Relaxed structures from a DFT study of Cu on Si's site at the Si core of the 90° Shockley partial in SiC (F-43m)

They can include metastable forms and reference structures, such as a clean host or a free molecule. Learned potentials proposed many of the starting structures, and made any amorphous part.

The defect in the dipole's cell (C288CuSi287, charge -1), relaxed in r2SCAN:
576
Lattice="15.0888 -15.1411 0.0158 16.9147 15.1411 -0.0209 0 0 12.3218" pbc="T T T"
C 8.443 -7.883 0.014
Si 15.61 -7.254 0.006
C 15.643 -5.364 0.006
C 20.927 -5.38 0.008
Si 22.699 -4.785 0.024
Si 17.431 -4.736 0.004
C 22.752 -2.898 0.025
C 27.847 -2.913 0.007
C 17.534 -2.846 0.001
Si 2.886 -2.198 0.006
Si 14.018 -2.194 0
C 2.646 -0.308 0.01
C 16.271 2.211 -0.002
C 27.272 2.159 0.003
C 5.89 2.254 0.004
C 11.074 2.361 0.004
Si 18.072 2.841 -0.006
Si 29.049 2.831 -0.009
Si 12.818 2.903 0.006
C 18.151 4.732 0.001
C 23.549 4.681 0.028
C 7.577 4.809 -0.008
C 12.871 4.772 0.01
Si 25.352 5.332 0.003
Si 9.344 5.395 -0.006
Si 14.628 5.38 0.005
Si 19.947 5.353 0.004
C 19.964 7.249 0.001
C 9.342 7.253 0.004
C 14.639 7.26 0.007
Si 11.105 7.857 0.022
Si 16.401 7.89 0
Si 21.754 7.884 0.005
C 11.083 9.722 0.049
C 16.365 9.778 -0.005
C 21.727 9.78 -0.005
Si 12.829 10.359 0.006
Si 18.131 10.411 -0.009
C 18.036 12.301 -0.018
C 7.766 -0.364 0.07
Si 6.104 0.358 0.05
Si 10.871 0.518 0.137
Si 23.543 2.756 0.064
Si 24.522 -2.322 0.171
C 25.056 -0.498 0.606
Si 8.797 0.514 1.234
C 26.592 -0.491 1.315
C 13.059 -12.935 1.543
Si 14.823 -12.296 1.546
C 14.743 -10.407 1.547
C 20.032 -10.364 1.536
Si 11.134 -9.802 1.55
Si 16.513 -9.773 1.546
C 11.131 -7.886 1.544
C 16.494 -7.886 1.545
C 21.774 -7.871 1.547
Si 12.93 -7.251 1.546
Si 18.265 -7.255 1.544
C 18.292 -5.371 1.544
C 7.55 -5.301 1.543
C 12.963 -5.35 1.545
Si 20.066 -4.753 1.547
Si 9.37 -4.659 1.511
Si 14.768 -4.727 1.546
C 20.146 -2.868 1.541
C 14.872 -2.834 1.546
C 9.42 -2.748 1.46
Si 16.688 -2.204 1.539
Si 11.328 -2.15 1.527
C 22.168 -0.381 1.49
C 16.926 -0.317 1.524
Si 18.751 0.311 1.498
Si 30.182 0.313 1.505
C 3.262 2.231 1.534
C 13.648 2.223 1.544
C 18.957 2.199 1.528
C 8.453 2.335 1.494
Si 20.791 2.804 1.533
Si 4.991 2.904 1.516
Si 15.421 2.85 1.542
Si 10.2 2.951 1.533
C 15.496 4.739 1.544
C 20.845 4.708 1.542
C 26.245 4.666 1.537
C 10.223 4.804 1.546
Si 6.699 5.412 1.516
Si 11.989 5.384 1.548
Si 17.273 5.368 1.542
C 22.667 7.25 1.548
C 17.291 7.26 1.541
Si 13.748 7.876 1.548
Si 19.071 7.891 1.539
C 13.715 9.754 1.549
C 19.04 9.786 1.534
Si 15.464 10.397 1.536
Si 20.822 10.431 1.532
C 15.373 12.283 1.521
Si 17.114 12.931 1.519
C 16.899 14.823 1.508
Si 23.546 -7.288 1.554
Si 7.545 -7.229 1.557
C 23.542 -5.439 1.562
Si 25.291 -4.835 1.627
C 3.824 -2.817 1.552
Si 21.921 -2.272 1.554
Si 26.966 -2.327 1.554
Si 5.614 -2.131 1.551
C 5.282 -0.252 1.611
C 11.745 -0.296 1.583
Si 3.476 0.343 1.565
Si 13.484 0.33 1.555
Si 26.272 2.728 1.551
Si 22.653 5.328 1.566
C 11.991 7.25 1.559
C 25.263 -2.991 1.716
C 24.384 2.108 1.656
Si 23.917 0.233 1.869
C 9.13 -0.273 2.937
Si 8.613 -2.095 3.02
C 29.285 -0.334 3.007
Si 21.334 0.269 3.019
Si 27.406 0.266 2.961
Si 7.579 2.958 3.021
C 15.717 -12.926 3.088
Si 17.469 -12.286 3.091
C 12.054 -10.423 3.087
C 17.397 -10.402 3.089
Si 13.839 -9.782 3.087
Si 19.154 -9.761 3.084
C 8.443 -7.887 3.094
C 13.825 -7.886 3.086
C 19.132 -7.887 3.087
Si 15.61 -7.256 3.086
Si 20.895 -7.269 3.085
Si 10.238 -7.231 3.084
C 15.644 -5.365 3.085
C 20.901 -5.411 3.089
C 10.258 -5.31 3.072
Si 22.668 -4.843 3.094
Si 12.078 -4.702 3.087
Si 17.43 -4.737 3.085
Si 6.655 -4.632 3.085
C 22.674 -3.016 3.091
C 27.85 -2.9 3.101
C 12.164 -2.804 3.097
C 17.53 -2.848 3.082
C 6.648 -2.664 3.08
Si 2.867 -2.198 3.082
Si 14.017 -2.188 3.091
Si 19.32 -2.224 3.079
C 2.609 -0.308 3.085
C 14.291 -0.305 3.11
C 19.538 -0.335 3.058
Si 0.822 0.322 3.069
Si 16.095 0.324 3.086
Si 10.878 0.351 3.102
C 11.022 2.243 3.068
C 16.284 2.213 3.08
C 21.655 2.156 3.096
C 27.247 2.164 3.063
C 5.822 2.357 3.07
Si 18.083 2.84 3.074
Si 29.039 2.82 3.058
Si 12.791 2.857 3.08
C 12.848 4.74 3.087
C 18.159 4.735 3.079
C 23.546 4.68 3.128
C 7.578 4.814 3.052
Si 25.353 5.328 3.085
Si 9.342 5.404 3.077
Si 14.618 5.364 3.084
Si 19.955 5.358 3.082
C 14.629 7.247 3.086
C 9.338 7.259 3.086
C 19.977 7.264 3.079
Si 11.107 7.85 3.104
Si 16.396 7.883 3.081
Si 21.772 7.906 3.083
C 11.091 9.704 3.131
C 16.36 9.771 3.076
C 21.763 9.828 3.072
Si 12.827 10.36 3.094
Si 18.124 10.406 3.071
C 18.024 12.294 3.062
Si 14.468 12.918 3.054
Si 6.008 0.501 3.19
Si 23.532 2.758 3.185
Si 24.355 -2.346 3.268
C 23.842 -0.512 3.732
Si 8.104 0.514 4.233
C 22.3 -0.501 4.405
C 26.736 -0.379 4.546
C 13.043 -12.938 4.622
Si 14.815 -12.301 4.628
C 14.738 -10.41 4.63
C 20.031 -10.364 4.635
Si 11.153 -9.782 4.628
Si 16.509 -9.776 4.63
C 11.142 -7.877 4.622
C 16.49 -7.888 4.629
C 21.776 -7.873 4.625
Si 18.261 -7.258 4.628
Si 23.546 -7.28 4.641
Si 7.545 -7.232 4.633
Si 12.936 -7.247 4.626
C 12.97 -5.351 4.624
C 18.286 -5.377 4.628
C 23.543 -5.424 4.647
C 7.55 -5.304 4.626
Si 20.059 -4.766 4.627
Si 9.367 -4.663 4.622
Si 14.772 -4.728 4.626
C 20.132 -2.891 4.623
C 3.807 -2.833 4.617
C 14.878 -2.838 4.628
C 9.405 -2.738 4.62
Si 21.903 -2.328 4.613
Si 26.96 -2.271 4.631
Si 16.69 -2.205 4.625
Si 5.578 -2.145 4.614
C 16.926 -0.318 4.626
Si 3.419 0.333 4.636
Si 18.732 0.314 4.606
Si 30.156 0.31 4.57
C 3.256 2.228 4.621
C 13.639 2.223 4.625
C 18.945 2.204 4.619
C 8.436 2.325 4.553
Si 15.42 2.847 4.62
Si 20.771 2.819 4.622
Si 26.342 2.807 4.636
Si 4.983 2.908 4.619
Si 10.193 2.904 4.601
C 15.493 4.736 4.623
C 20.838 4.719 4.627
C 26.281 4.71 4.62
C 10.215 4.773 4.612
Si 22.647 5.34 4.648
Si 6.7 5.406 4.599
Si 11.982 5.372 4.629
Si 17.273 5.365 4.62
C 11.987 7.24 4.64
C 17.289 7.256 4.62
C 22.664 7.257 4.628
Si 13.747 7.868 4.628
Si 19.069 7.886 4.619
C 13.716 9.744 4.628
C 19.036 9.779 4.611
Si 15.462 10.397 4.615
Si 20.816 10.421 4.609
C 15.369 12.287 4.601
Si 17.111 12.931 4.599
C 16.888 14.824 4.584
Si 25.3 -4.824 4.685
C 25.278 -2.971 4.74
Si 11.295 -2.15 4.653
C 5.158 -0.284 4.664
C 11.598 -0.269 4.696
Si 13.435 0.339 4.652
C 24.559 2.142 4.741
Si 24.989 0.26 4.953
C 7.804 -0.293 5.912
Si 21.507 0.259 6.05
Si 8.319 -2.141 6.089
C 19.627 -0.338 6.105
C 29.363 -0.338 6.126
Si 27.569 0.264 6.081
C 5.882 2.249 6.138
C 21.687 2.157 6.138
Si 7.594 2.942 6.104
C 7.578 4.798 6.129
C 18.031 12.298 6.142
Si 14.472 12.908 6.142
C 15.718 -12.928 6.172
Si 17.471 -12.288 6.175
C 12.057 -10.416 6.171
C 17.401 -10.401 6.172
Si 13.84 -9.778 6.171
Si 19.157 -9.753 6.172
C 8.443 -7.886 6.174
C 13.824 -7.883 6.169
C 19.14 -7.876 6.17
Si 15.609 -7.254 6.169
Si 20.909 -7.256 6.168
Si 10.242 -7.241 6.163
C 15.643 -5.364 6.169
C 20.926 -5.38 6.17
C 10.27 -5.334 6.15
Si 22.699 -4.786 6.185
Si 6.602 -4.701 6.165
Si 12.085 -4.712 6.166
Si 17.43 -4.735 6.168
C 22.751 -2.899 6.186
C 27.846 -2.914 6.168
C 6.523 -2.813 6.154
C 12.184 -2.819 6.171
C 17.534 -2.845 6.165
Si 2.877 -2.2 6.165
Si 14.02 -2.195 6.17
Si 19.332 -2.221 6.156
C 2.623 -0.31 6.19
C 14.272 -0.312 6.181
Si 0.817 0.321 6.163
Si 16.075 0.322 6.162
Si 6.051 0.352 6.151
C 16.272 2.211 6.164
C 27.271 2.158 6.166
C 11.075 2.353 6.153
Si 18.073 2.841 6.158
Si 23.543 2.756 6.225
Si 29.049 2.83 6.154
Si 12.822 2.901 6.163
C 18.151 4.732 6.162
C 23.549 4.68 6.188
C 12.868 4.769 6.168
Si 25.352 5.33 6.163
Si 9.344 5.391 6.151
Si 14.627 5.379 6.165
Si 19.947 5.353 6.165
C 9.34 7.248 6.16
C 14.636 7.258 6.167
C 19.965 7.251 6.162
Si 11.103 7.854 6.182
Si 16.4 7.888 6.16
Si 21.755 7.885 6.165
C 11.081 9.718 6.209
C 16.363 9.775 6.156
C 21.729 9.785 6.152
Si 12.827 10.357 6.167
Si 18.128 10.408 6.151
Si 24.522 -2.322 6.331
Si 10.899 0.505 6.28
C 25.056 -0.498 6.766
Si 8.784 0.515 7.251
C 26.591 -0.492 7.476
C 9.39 -2.746 7.616
C 8.461 2.33 7.609
C 13.059 -12.935 7.707
Si 14.824 -12.296 7.712
C 14.743 -10.407 7.711
C 20.045 -10.386 7.702
Si 11.133 -9.803 7.712
Si 16.513 -9.774 7.711
C 11.13 -7.888 7.708
C 16.493 -7.886 7.709
C 21.777 -7.883 7.703
Si 12.929 -7.252 7.71
Si 18.265 -7.256 7.71
Si 23.547 -7.293 7.715
Si 7.544 -7.235 7.716
C 12.963 -5.352 7.71
C 18.292 -5.372 7.708
C 23.542 -5.443 7.721
C 7.546 -5.31 7.701
Si 20.066 -4.755 7.71
Si 9.362 -4.663 7.668
Si 14.768 -4.728 7.71
C 20.147 -2.869 7.703
C 3.82 -2.822 7.708
C 14.872 -2.837 7.713
Si 21.921 -2.273 7.716
Si 26.965 -2.328 7.715
Si 5.609 -2.171 7.714
Si 16.688 -2.205 7.704
Si 11.304 -2.148 7.696
C 22.168 -0.381 7.651
C 16.926 -0.319 7.692
Si 3.493 0.338 7.721
Si 13.45 0.331 7.735
Si 18.751 0.31 7.662
Si 30.18 0.312 7.672
C 3.283 2.223 7.697
C 13.634 2.222 7.709
C 18.955 2.198 7.691
Si 26.271 2.728 7.712
Si 15.412 2.848 7.706
Si 20.79 2.803 7.695
Si 5.02 2.879 7.683
Si 10.2 2.956 7.683
C 15.492 4.737 7.705
C 20.844 4.707 7.703
C 26.245 4.665 7.698
C 10.221 4.806 7.7
Si 22.652 5.327 7.727
Si 6.709 5.395 7.681
Si 11.988 5.385 7.709
Si 17.27 5.366 7.702
C 11.99 7.249 7.719
C 22.665 7.247 7.708
C 17.289 7.258 7.701
Si 13.747 7.875 7.709
Si 19.069 7.888 7.7
C 13.715 9.753 7.71
C 19.038 9.784 7.694
Si 15.464 10.396 7.697
Si 20.819 10.423 7.692
C 15.373 12.283 7.683
Si 17.114 12.93 7.682
C 16.896 14.822 7.68
Si 25.291 -4.837 7.787
C 5.356 -0.28 7.755
C 11.683 -0.286 7.774
C 24.383 2.107 7.817
C 25.263 -2.992 7.876
Si 23.918 0.233 8.03
C 8.897 -0.273 8.923
Si 27.405 0.266 9.123
C 15.729 -12.927 9.249
C 12.053 -10.422 9.249
C 17.404 -10.406 9.249
Si 13.838 -9.782 9.249
Si 19.163 -9.773 9.247
C 13.824 -7.887 9.248
C 19.137 -7.896 9.247
Si 15.609 -7.257 9.248
Si 20.9 -7.278 9.246
Si 10.235 -7.228 9.244
C 15.644 -5.367 9.247
C 20.903 -5.418 9.248
C 10.252 -5.304 9.232
Si 6.646 -4.653 9.246
Si 12.073 -4.698 9.248
Si 17.43 -4.737 9.246
C 17.531 -2.849 9.243
C 6.626 -2.711 9.234
Si 2.876 -2.203 9.247
Si 19.321 -2.225 9.24
Si 8.535 -2.082 9.178
C 2.646 -0.311 9.247
C 19.541 -0.336 9.219
C 29.282 -0.335 9.17
Si 0.839 0.322 9.231
Si 16.083 0.323 9.248
Si 21.336 0.268 9.18
C 16.276 2.211 9.241
C 27.247 2.164 9.225
C 5.89 2.286 9.23
C 10.993 2.263 9.229
Si 18.078 2.838 9.236
Si 29.038 2.82 9.22
Si 7.649 2.909 9.22
Si 12.769 2.858 9.243
C 12.844 4.742 9.248
C 18.155 4.733 9.24
C 7.586 4.79 9.206
Si 25.352 5.328 9.246
Si 9.345 5.399 9.245
Si 14.614 5.364 9.245
Si 19.952 5.355 9.243
C 14.63 7.248 9.247
C 9.339 7.258 9.246
C 19.973 7.259 9.24
Si 16.395 7.883 9.242
Si 21.768 7.899 9.244
C 16.361 9.772 9.237
C 21.756 9.817 9.233
Si 18.126 10.406 9.233
C 18.03 12.296 9.222
Si 14.468 12.918 9.216
Si 17.484 -12.29 9.254
C 8.441 -7.888 9.254
Si 22.669 -4.846 9.255
C 22.674 -3.019 9.251
C 27.85 -2.9 9.262
C 12.151 -2.802 9.259
Si 14.006 -2.19 9.254
C 14.27 -0.307 9.274
Si 6.091 0.449 9.32
Si 10.725 0.389 9.265
C 21.656 2.156 9.257
Si 23.532 2.757 9.346
C 23.545 4.679 9.288
Si 11.108 7.85 9.266
C 11.091 9.704 9.291
Si 12.828 10.361 9.256
Si 24.355 -2.347 9.429
C 23.842 -0.512 9.893
C 22.301 -0.502 10.566
Cu 8.184 0.419 10.561
C 26.734 -0.379 10.707
Si 30.16 0.31 10.729
C 16.897 14.824 10.74
C 13.045 -12.938 10.781
Si 14.818 -12.301 10.786
C 14.739 -10.41 10.789
C 20.048 -10.385 10.788
Si 11.151 -9.779 10.789
Si 16.511 -9.777 10.788
C 11.14 -7.873 10.783
C 16.491 -7.889 10.788
C 21.781 -7.882 10.785
Si 18.263 -7.26 10.785
Si 23.549 -7.283 10.802
Si 7.544 -7.234 10.794
Si 12.934 -7.246 10.786
C 12.968 -5.351 10.782
C 18.287 -5.379 10.786
C 23.544 -5.425 10.808
C 7.546 -5.311 10.786
Si 20.06 -4.768 10.786
Si 25.301 -4.824 10.846
Si 14.771 -4.728 10.786
Si 9.355 -4.647 10.779
C 20.133 -2.893 10.783
C 3.816 -2.83 10.781
C 14.878 -2.84 10.785
C 9.376 -2.717 10.776
Si 21.904 -2.329 10.773
Si 26.96 -2.271 10.792
Si 5.603 -2.167 10.78
Si 16.689 -2.206 10.783
Si 11.261 -2.144 10.807
C 5.271 -0.287 10.813
C 11.511 -0.257 10.842
C 16.927 -0.32 10.781
Si 3.475 0.339 10.789
Si 13.391 0.344 10.802
Si 18.731 0.313 10.764
C 3.284 2.226 10.777
C 13.623 2.225 10.783
C 18.943 2.203 10.778
C 8.462 2.402 10.761
Si 15.41 2.846 10.779
Si 20.771 2.818 10.782
Si 26.341 2.808 10.797
Si 5.026 2.879 10.79
Si 10.175 2.929 10.78
C 15.49 4.736 10.784
C 20.837 4.717 10.787
C 26.281 4.711 10.781
C 10.233 4.8 10.781
Si 22.646 5.339 10.809
Si 6.717 5.391 10.761
Si 11.987 5.384 10.793
Si 17.27 5.364 10.781
C 11.994 7.251 10.802
C 17.289 7.256 10.781
C 22.662 7.254 10.789
Si 13.75 7.874 10.789
Si 19.069 7.885 10.78
C 13.72 9.749 10.789
C 19.038 9.78 10.773
Si 15.465 10.399 10.776
Si 20.819 10.42 10.773
C 15.373 12.289 10.761
Si 17.116 12.932 10.76
C 25.278 -2.971 10.901
C 24.558 2.142 10.902
Si 24.988 0.26 11.114
Si 21.508 0.259 12.209
Si 27.57 0.265 12.24
C 15.721 -12.927 12.326
Si 17.475 -12.288 12.329
C 12.057 -10.415 12.33
C 17.403 -10.4 12.327
Si 13.841 -9.778 12.33
Si 19.161 -9.754 12.321
C 13.824 -7.883 12.328
C 19.142 -7.876 12.324
Si 20.91 -7.256 12.325
Si 10.24 -7.235 12.322
C 10.267 -5.325 12.307
Si 6.598 -4.703 12.325
Si 12.083 -4.708 12.32
C 6.515 -2.83 12.315
C 12.182 -2.816 12.316
Si 19.332 -2.222 12.315
Si 8.303 -2.116 12.289
C 14.271 -0.31 12.317
C 19.627 -0.338 12.264
C 29.364 -0.338 12.283
Si 0.831 0.322 12.312
Si 16.074 0.323 12.31
C 21.687 2.157 12.298
Si 7.615 2.939 12.267
Si 14.474 12.909 12.302
